First-principles data

compound  space group  system  functional  lattice strain perpendicular to the (0001) planes [%]
LaZrBr2  R3m  +0.5% biaxial strain in the (0001) plane  PBE+D3(BJ)  -0.277